AlAg2 (P21/m) by HSE → lowest ω_opt(Γ) (< 0 if imaginary) 57.85 1/cm